Q: What does r²SCAN+rVV10 give for rock salt AlN with Ca on 4.17% of the cation sites and O on 4.17% of the anion sites (stress-free, one quasi-random Al46Ca2N46O2 cell)?
A: The effective coordination number around Al is 5.9, the mean bond distance of Al to its bonded neighbours is 2.025 Å, the effective coordination number around Ca is 6.0, the mean bond distance of Ca to its bonded neighbours is 2.199 Å, the effective coordination number around O is 5.3 and the mean bond distance of O to its bonded neighbours is 2.064 Å.

Task: estimate the r²SCAN+rVV10 result for calcium- and hafnium-codoped wurtzite AlN, with 8.33% and 8.33% of cation sites occupied, respectively ((0001) growth plane, -2% biaxial strain, disorder represented by a single quasi-random Al40Ca4Hf4N48 supercell).
Answer: effective coordination number around Al 3.9, mean bond distance of Al to its bonded neighbours 1.884 Å, effective coordination number around Ca 4.0, mean bond distance of Ca to its bonded neighbours 2.229 Å, effective coordination number around Hf 4.1 and mean bond distance of Hf to its bonded neighbours 2.036 Å

Task: estimate the r²SCAN+rVV10 result for wurtzite AlN with charge-compensating vacancies on 4.17% of cation sites and 4.17% of N sites (relaxed lattice, Al46N46 simulation cell).
Answer: effective coordination number around Al 3.9, mean bond distance of Al to its bonded neighbours 1.883 Å, effective coordination number around N 3.9 and mean bond distance of N to its bonded neighbours 1.883 Å

Task: estimate the r²SCAN+rVV10 result for Y-doped wurtzite AlN with Y on 41.7% of cation sites (zero stress, one Al28Y20N48 special quasirandom structure (SQS)).
Answer: effective coordination number around Al 3.9, mean bond distance of Al to its bonded neighbours 1.929 Å, effective coordination number around Y 4.0, mean bond distance of Y to its bonded neighbours 2.234 Å, effective coordination number around N 3.4 and mean bond distance of N to its bonded neighbours 1.995 Å

Q: What does r²SCAN+rVV10 give for layered hexagonal Al0.67Sc0.33N doped with 8.33 cat% Y, held flat (epitaxially strained to the (0001) plane of the wurtzite phase at +3% biaxial strain, single Al28Sc16Y4N48 SQS)?
A: The effective coordination number around Al is 4.1, the mean bond distance of Al to its bonded neighbours is 1.948 Å, the effective coordination number around Sc is 4.6, the mean bond distance of Sc to its bonded neighbours is 2.102 Å, the effective coordination number around Y is 4.8 and the mean bond distance of Y to its bonded neighbours is 2.213 Å.

Task: estimate the r²SCAN+rVV10 result for layered hexagonal AlN doped with 16.7 cat% Lu, held flat (epitaxially strained to the (0001) plane of the wurtzite phase at +2% biaxial strain, single Al40Lu8N48 SQS).
Answer: effective coordination number around Al 3.8, mean bond distance of Al to its bonded neighbours 1.887 Å, effective coordination number around Lu 4.7, mean bond distance of Lu to its bonded neighbours 2.136 Å, effective coordination number around N 3.7 and mean bond distance of N to its bonded neighbours 1.910 Å

Q: What does r²SCAN+rVV10 give for Sc-doped wurtzite AlN with Sc on 27.1% of cation sites ((0001) growth plane, +1% biaxial strain, disorder represented by a single quasi-random Al35Sc13N48 supercell)?
A: The effective coordination number around Al is 4.0, the mean bond distance of Al to its bonded neighbours is 1.910 Å, the effective coordination number around Sc is 4.0, the mean bond distance of Sc to its bonded neighbours is 2.081 Å, the effective coordination number around N is 3.8 and the mean bond distance of N to its bonded neighbours is 1.941 Å.

Task: estimate the r²SCAN+rVV10 result for Gd-doped rocksalt AlN with 25% of the cation sites substituted (zero stress, one Al36Gd12N48 special quasirandom structure (SQS)).
Answer: effective coordination number around Al 4.9, mean bond distance of Al to its bonded neighbours 2.015 Å, effective coordination number around Gd 5.5, mean bond distance of Gd to its bonded neighbours 2.349 Å, effective coordination number around N 4.4 and mean bond distance of N to its bonded neighbours 2.051 Å

Task: estimate the r²SCAN+rVV10 result for rutile TiO2 codoped with 1 Al_Ti and 1 Ta_Ti per 8 f.u. (most stable configuration found, (101)-oriented film pseudomorphic on MoO2, P1 symmetry) (remark: not checked against measurements; for one orientation of the dopants).
Answer: effective number of nearest neighbors around Al 5.7, maximum deviation of aluminum from its ideal crystallographic position 0.02 Å, average Ta–ligand bond length 1.985 Å, shortest nearest-neighbour bond length at Ta sites 1.940 Å, effective number of nearest neighbors around Ta 5.7 and maximum deviation of tantalum from its ideal crystallographic position 0.12 Å

Task: estimate the r²SCAN+rVV10 result for polar orthorhombic (Pca21) Hf0.5Zr0.5O2 with Al on 3.12% of the cation sites, Sc on 3.12% of the cation sites and compensating vacancies on 1.56% of the O sites (stress-free, one quasi-random Hf15Zr15AlScO63 cell).
Answer: effective coordination number around Al 4.9, mean bond distance of Al to its bonded neighbours 1.881 Å, effective coordination number around Hf 6.7, mean bond distance of Hf to its bonded neighbours 2.125 Å, effective coordination number around Zr 6.6 and mean bond distance of Zr to its bonded neighbours 2.139 Å

Q: What does r²SCAN+rVV10 give for La-doped wurtzite Al0.75Sc0.25N with La on 8.33% of cation sites ((0001) growth plane, +3% biaxial strain, disorder represented by a single quasi-random Al32Sc12La4N48 supercell)?
A: The effective coordination number around Al is 3.9, the mean bond distance of Al to its bonded neighbours is 1.935 Å, the effective coordination number around La is 4.2, the mean bond distance of La to its bonded neighbours is 2.361 Å, the effective coordination number around Sc is 4.1 and the mean bond distance of Sc to its bonded neighbours is 2.124 Å.

Q: What does r²SCAN+rVV10 give for magnesium- and tantalum-codoped wurtzite AlN, with 8.33% and 4.17% of cation sites occupied, respectively (zero stress, one Al42Mg4Ta2N48 special quasirandom structure (SQS))?
A: The effective coordination number around Al is 4.0, the mean bond distance of Al to its bonded neighbours is 1.892 Å, the effective coordination number around Mg is 4.0, the mean bond distance of Mg to its bonded neighbours is 2.038 Å, the effective coordination number around Ta is 3.9 and the mean bond distance of Ta to its bonded neighbours is 1.936 Å.

Q: What does r²SCAN+rVV10 give for Al-doped monoclinic Hf0.5Zr0.5O2 (P21/c) with Al on 6.25% of cation sites and charge-compensating vacancies on 1.56% of O sites (εxx = εyy = -2% referred to the polar phase's (001) plane, this phase's own lowest-energy orientation, one SQS realization, Hf15Zr15Al2O63)?
A: The effective coordination number around Al is 5.2, the mean bond distance of Al to its bonded neighbours is 1.922 Å, the effective coordination number around Hf is 6.6, the mean bond distance of Hf to its bonded neighbours is 2.108 Å, the effective coordination number around Zr is 6.5 and the mean bond distance of Zr to its bonded neighbours is 2.113 Å.

Task: estimate the r²SCAN+rVV10 result for antipolar Pbca-ZrO2 with 6.25% of the host cations replaced by aluminum and 1.56% of the oxygen sites left vacant to compensate (εxx = εyy = -3% referred to the polar phase's (111) plane, this phase's own lowest-energy orientation, one SQS realization, Zr30Al2O63).
Answer: effective coordination number around Al 5.1, mean bond distance of Al to its bonded neighbours 1.903 Å, effective coordination number around Zr 6.7, mean bond distance of Zr to its bonded neighbours 2.127 Å, effective coordination number around O 3.3 and mean bond distance of O to its bonded neighbours 2.108 Å

Q: What does r²SCAN+rVV10 give for La-doped wurtzite Al0.67Sc0.33N with La on 12.5% of cation sites (zero stress, one Al26Sc16La6N48 special quasirandom structure (SQS))?
A: The effective coordination number around Al is 3.9, the mean bond distance of Al to its bonded neighbours is 1.921 Å, the effective coordination number around Sc is 4.1, the mean bond distance of Sc to its bonded neighbours is 2.106 Å, the effective coordination number around La is 4.2 and the mean bond distance of La to its bonded neighbours is 2.355 Å.

Task: estimate the r²SCAN+rVV10 result for lithium- and titanium-codoped wurtzite AlN, with 8.33% and 16.7% of cation sites occupied, respectively (zero stress, one Al36Ti8Li4N48 special quasirandom structure (SQS)).
Answer: effective coordination number around Al 3.9, mean bond distance of Al to its bonded neighbours 1.889 Å, effective coordination number around Ti 3.9, mean bond distance of Ti to its bonded neighbours 1.918 Å, effective coordination number around Li 3.9 and mean bond distance of Li to its bonded neighbours 2.034 Å

Task: estimate the r²SCAN+rVV10 result for strontium- and germanium-codoped wurtzite AlN, with 4.17% and 4.17% of cation sites occupied, respectively (zero stress, one Al44Sr2Ge2N48 special quasirandom structure (SQS)).
Answer: effective coordination number around Al 4.0, mean bond distance of Al to its bonded neighbours 1.896 Å, effective coordination number around Sr 4.0, mean bond distance of Sr to its bonded neighbours 2.336 Å, effective coordination number around Ge 4.0 and mean bond distance of Ge to its bonded neighbours 1.877 Å

Q: What does r²SCAN+rVV10 give for wurtzite AlN with Mg on 16.7% of the cation sites and Zr on 16.7% of the cation sites (stress-free, one quasi-random Al32Mg8Zr8N48 cell)?
A: The effective coordination number around Al is 3.9, the mean bond distance of Al to its bonded neighbours is 1.903 Å, the effective coordination number around Mg is 3.9, the mean bond distance of Mg to its bonded neighbours is 2.063 Å, the effective coordination number around Zr is 4.0 and the mean bond distance of Zr to its bonded neighbours is 2.063 Å.

Task: estimate the r²SCAN+rVV10 result for aluminum-doped ZrO2 in the polar Pca2_1 phase, Al on 6.25% of cation sites with compensating V_O on 1.56% of O sites (zero stress, one Zr30Al2O63 special quasirandom structure (SQS)).
Answer: effective coordination number around Al 4.9, mean bond distance of Al to its bonded neighbours 1.892 Å, effective coordination number around Zr 6.5, mean bond distance of Zr to its bonded neighbours 2.137 Å, effective coordination number around O 3.2 and mean bond distance of O to its bonded neighbours 2.118 Å

Q: What does r²SCAN+rVV10 give for layered hexagonal (held flat) Al0.67Sc0.33N with B on 12.5% of the cation sites (stress-free, one quasi-random Al26Sc16B6N48 cell)?
A: The effective coordination number around Al is 4.0, the mean bond distance of Al to its bonded neighbours is 1.932 Å, the effective coordination number around Sc is 4.5, the mean bond distance of Sc to its bonded neighbours is 2.106 Å, the effective coordination number around B is 2.2 and the mean bond distance of B to its bonded neighbours is 1.422 Å.

Task: estimate the r²SCAN+rVV10 result for wurtzite Al0.67Sc0.33N:Ge with 18.8% cation-site substitution and 6.25% of cation sites vacant for charge compensation (zero stress, one Al20Sc16Ge9N48 special quasirandom structure (SQS)).
Answer: effective coordination number around Al 3.9, mean bond distance of Al to its bonded neighbours 1.902 Å, effective coordination number around Sc 4.1, mean bond distance of Sc to its bonded neighbours 2.089 Å, effective coordination number around Ge 3.9 and mean bond distance of Ge to its bonded neighbours 1.873 Å

Q: What does r²SCAN+rVV10 give for charge-compensated Al-doped HfO2, space group Pbcn (No. 60), 6.25% cation-site doping, 1.56% of O sites vacant (εxx = εyy = -2% referred to the polar phase's (001) plane, this phase's own lowest-energy orientation, one SQS realization, Hf30Al2O63)?
A: The effective coordination number around Al is 5.4, the mean bond distance of Al to its bonded neighbours is 1.901 Å, the effective coordination number around Hf is 5.7, the mean bond distance of Hf to its bonded neighbours is 2.073 Å, the effective coordination number around O is 2.9 and the mean bond distance of O to its bonded neighbours is 2.060 Å.

Q: What does r²SCAN+rVV10 give for layered hexagonal (held flat) AlN with Si on 12.5% of the cation sites and compensating vacancies on 4.17% of the cation sites (stress-free, one quasi-random Al40Si6N48 cell)?
A: The effective coordination number around Al is 4.6, the mean bond distance of Al to its bonded neighbours is 1.933 Å, the effective coordination number around Si is 4.2, the mean bond distance of Si to its bonded neighbours is 1.812 Å, the effective coordination number around N is 4.3 and the mean bond distance of N to its bonded neighbours is 1.914 Å.

Q: What does r²SCAN+rVV10 give for wurtzite AlN with Mg on 16.7% of the cation sites and Ti on 16.7% of the cation sites (stress-free, one quasi-random Al32Mg8Ti8N48 cell)?
A: The effective coordination number around Al is 3.9, the mean bond distance of Al to its bonded neighbours is 1.894 Å, the effective coordination number around Mg is 3.9, the mean bond distance of Mg to its bonded neighbours is 2.049 Å, the effective coordination number around Ti is 3.9 and the mean bond distance of Ti to its bonded neighbours is 1.919 Å.

Q: What does r²SCAN+rVV10 give for rock-salt Al0.75Sc0.25N with 12.5% of the cations replaced by Be and 4.17% of the N atoms removed for charge neutrality (zero stress, one Al30Sc12Be6N46 special quasirandom structure (SQS))?
A: The effective coordination number around Al is 5.5, the mean bond distance of Al to its bonded neighbours is 2.034 Å, the effective coordination number around Sc is 5.7, the mean bond distance of Sc to its bonded neighbours is 2.157 Å, the effective coordination number around Be is 3.0 and the mean bond distance of Be to its bonded neighbours is 1.716 Å.

Q: What does r²SCAN+rVV10 give for zinc blende Al0.83Sc0.17N doped with 8.33% Lu on the cation sites (zero stress, one Al36Sc8Lu4N48 special quasirandom structure (SQS))?
A: The effective coordination number around Al is 4.0, the mean bond distance of Al to its bonded neighbours is 1.909 Å, the effective coordination number around Sc is 4.0, the mean bond distance of Sc to its bonded neighbours is 2.069 Å, the effective coordination number around Lu is 4.0 and the mean bond distance of Lu to its bonded neighbours is 2.142 Å.

Task: estimate the r²SCAN+rVV10 result for LaAlO3 with the perovskite structure (Imma-symmetry film with +2% equibiaxial strain in the (001) plane) (remark: not checked against measurements).
Answer: effective number of nearest neighbors around Al 6, maximum deviation of aluminum from its ideal crystallographic position 0.00 Å and maximum deviation of oxygen from its ideal crystallographic position 0.23 Å

Task: estimate the r²SCAN+rVV10 result for In-doped wurtzite Al0.83Sc0.17N with In on 12.5% of cation sites (zero stress, one Al34Sc8In6N48 special quasirandom structure (SQS)).
Answer: effective coordination number around Al 4.0, mean bond distance of Al to its bonded neighbours 1.905 Å, effective coordination number around In 4.0, mean bond distance of In to its bonded neighbours 2.121 Å, effective coordination number around Sc 4.0 and mean bond distance of Sc to its bonded neighbours 2.074 Å

Q: What does r²SCAN+rVV10 give for magnesium and vanadium co-doped zinc blende AlN, 16.7 at.% Mg and 8.33 at.% V on the cation sublattice (zero stress, one Al36Mg8V4N48 special quasirandom structure (SQS))?
A: The effective coordination number around Al is 3.9, the mean bond distance of Al to its bonded neighbours is 1.890 Å, the effective coordination number around V is 3.9, the mean bond distance of V to its bonded neighbours is 1.818 Å, the effective coordination number around Mg is 3.8 and the mean bond distance of Mg to its bonded neighbours is 2.037 Å.

Q: What does r²SCAN+rVV10 give for magnesium- and titanium-codoped wurtzite AlN, with 16.7% and 16.7% of cation sites occupied, respectively ((0001) growth plane, -2% biaxial strain, disorder represented by a single quasi-random Al32Mg8Ti8N48 supercell)?
A: The effective coordination number around Al is 3.9, the mean bond distance of Al to its bonded neighbours is 1.878 Å, the effective coordination number around Mg is 3.9, the mean bond distance of Mg to its bonded neighbours is 2.027 Å, the effective coordination number around Ti is 3.9 and the mean bond distance of Ti to its bonded neighbours is 1.906 Å.